{"formula": "amorphous In-Ga-Zn-O (In:Ga:Zn = 3:1:2)", "case": "O atom (neighbours Zn at 1.98 Å (which has 4 O), Zn at 2.04 Å (4 O), In at 2.18 Å (5 O), In at 2.26 Å (5 O); 2.41 Å from the defect) at an O vacancy (charge +2; the missing O was bonded to 2 In and 1 Zn; nearest metals Zn at 2.2 Å, In at 2.6 Å, In at 2.6 Å, Zn at 2.9 Å and In at 3.1 Å)", "xc": "HSE06 on r2SCAN geometries", "remark": "such values missed their lab check; a learned potential made the glass; the sign means little, as η is near 1", "¹⁷O quadrupole coupling C_Q (eQV_zz/h) [MHz]": 1.17, "EFG asymmetry parameter η": 0.85}
{"formula": "Si(100)-(2×1), with one OH and one H on each dimer, and every OH on the same side of the row", "case": "band of the antisymmetric Mo-O stretch of O bonded to Mo (one mode per cell) at the reacting site after the step O-H* + O-MoO2Cl* → (O)2MoO2* + HCl (earlier: MoO2Cl2 binds at O-H and loses Cl as HCl), 1.2 nm² cell", "xc": "DFT (PBEsol)", "remark": "the product may have lower forms", "harmonic normal-mode frequency [cm⁻¹]": 947}
{"formula": "Ni(iPr-amd)2* → Ni(CH₃CH(CH₂)NC(CH₃)NCH(CH₃)CH₃)(iPr-amd)* + H* on the mixed Al/Ni-terminated NiAl(110) surface bearing 3.0 C₂H₅ per nm²", "case": "1.64 nm² cell, iPr-amd: N,N'-diisopropylacetamidinate", "xc": "harmonic transition-state theory on optB88-vdW//rev-vdW-DF2", "remark": "the same calculation in rev-vdW-DF2 missed its lab check on clean surfaces' barriers; the surface itself rearranges; may be too fast, as any rise to the separated fragments isn't counted", "log₁₀ of the forward rate constant kf (s⁻¹) at 200 °C": -2.7, "log₁₀ of the forward rate constant kf (s⁻¹) at 300 °C": 0.0, "log₁₀ of the forward rate constant kf (s⁻¹) at 400 °C": 1.9}
{"formula": "hydroxylated (101) face of α-cristobalite SiO₂ with 4.9 OH nm⁻² present as single silanols", "case": "band of the antisymmetric C-H stretch of CH3 bonded to N (the higher in wavenumber of 2 such; 5 modes per cell) at the reacting site after the step Mg-O-H* + Hf(NMe2)4 → Mg-O-Hf(NMe2)3* + HNMe2 (earlier: MgCp2 binds at O-H and loses Cp as CpH, then H2O replaces the grafted group's Cp with OH, releasing CpH), A_cell = 1.6 nm²", "xc": "DFT (PBEsol)", "remark": "not checked against measurements; the product may have lower forms; rough, from few k-points", "IR band intensity per simulation cell (sum over both field directions parallel to the surface) [km/mol]": 71}
{"formula": "amorphous In-Ga-Zn oxide (In:Ga:Zn = 5:1:3)", "case": "O atom (neighbours Zn at 1.88 Å (which has 3 O), Zn at 2.05 Å (5 O), In at 2.07 Å (4 O); H at 2.26 Å; 2.26 Å from the defect) at an O vacancy with one H 3.8 Å away (charge -1; as H on metal; the missing O was bonded to 1 Ga and 2 Zn; the metals nearest to the vacant site are In at 1.6 Å, In at 1.8 Å, Zn at 1.9 Å, Zn at 3.5 Å and In at 3.6 Å)", "xc": "LAK on r2SCAN geometries", "remark": "such values missed their lab check; a learned potential made the glass; it may ionize in a larger cell; metals trap two of the electrons, and in HSE06 such forms are almost never as stable as charge +1", "¹⁷O quadrupole coupling C_Q (eQV_zz/h) [MHz]": 4.49, "EFG asymmetry parameter η": 0.64}
{"formula": "HCOOH* → COOH* + H* on Ru(0001) precovered with 5.9 CO/nm²", "case": "lateral cell area: 1.02 nm²", "xc": "RPBE//rev-vdW-DF2", "remark": "the barrier may be too high, as the path starts above the reactants' lowest state", "reverse Ea relative to isolated adsorbed products [eV]": 1.01, "ΔETS relative to the clean surface (gas-phase reference for both) [eV]": 0.40}
{"formula": "bilayer of BiTeBr (Te-Bi-Br from the bottom) on BiTeBr (Br-Bi-Te from the bottom) in AcB AcB stacking", "case": "stacking written from the bottom layer up, anion sites capitalized", "xc": "HSE06 on r2SCAN+rVV10 geometries", "remark": "not checked against measurements", "VBM at Γ relative to the vacuum level above [eV]": -6.529, "projected weight of the highest-energy valence band state on layer 1 from the bottom [%]": 50, "projected weight of the highest-energy valence band state on layer 2 from the bottom [%]": 50, "E_CBM(Γ) − E_vac (top side) [eV]": -4.817, "projected weight of the lowest-energy conduction band state on layer 1 from the bottom [%]": 50, "projected weight of the lowest-energy conduction band state on layer 2 from the bottom [%]": 50}
{"formula": "the reaction HCOOH* → COOH* + H* on Mo(321) precovered with 3.0 (CH3)3CN per nm²", "case": "1.67 nm² cell", "xc": "rev-vdW-DF2", "remark": "not checked against measurements; the layer rearranges into a lower form than its reference; the layer has a lower arrangement that the search missed; the search may have missed a lower arrangement of the layer", "ΔrE for separately adsorbed species [eV]": -0.76}
{"formula": "the reaction Si2Cl6* → 2 SiCl3* on Si-terminated NbSi2(10-12) precovered with 13.7 F per nm²", "case": "1.53 nm² cell", "xc": "r2SCAN+rVV10//rev-vdW-DF2", "remark": "the same calculation in rev-vdW-DF2 missed its lab check on clean surfaces' barriers; the surface itself rearranges; the barrier may be too high, as the path starts above the reactants' lowest state; the layer rearranges into a higher form than its reference, and a lower one may exist; may include a further rebuilding of the surface; no saddle, and the path may rise further", "ΔE_max of the proposed path vs. adsorbed reactant [eV]": 3.52}
{"formula": "C", "sg": "Fd3̄m", "case": "substitutional S paired with substitutional N, charge +2, spin 1/2, about C3v symmetry, nucleus: N with 3 C at 1.49 Å and 1 S at 1.98 Å, part of the defect and with the most spin", "xc": "r2SCAN on HSE06 geometries", "¹⁴N NQCC [MHz]": -2.54, "net spin within the atom's Voronoi cell [electrons]": 0.445}
{"formula": "hydrolysis of the Ge–O bond of Ge(OH)₃-OSiH₃ (a cluster model of SiGe oxide) in aqueous solution", "case": "in neat water with 2 additional explicit waters, associative route", "xc": "r2SCAN-D4/SMD//B3LYP-D4", "remark": "this method missed its lab check; the change with temperature is unreliable", "log10(k_Eyring/s⁻¹) per bond at 80 °C in pure water": 5.0, "log10(k_Eyring/s⁻¹) per bond at 160 °C in pure water": 4.4}
{"formula": "amorphous In-Ga-Zn-O (In:Ga:Zn = 10:1:1)", "case": "metal with a share of the trapped electrons at an O vacancy (charge 0)", "xc": "DFT (r2SCAN)", "remark": "such values missed their lab check, which had only other elements; a learned potential made the glass; some sites may ionize in a larger cell; some sites include a lasting rearrangement of the glass", "¹¹⁵In C_Q magnitude (mean of the 11 sites with 5 O neighbors) [MHz]": 170}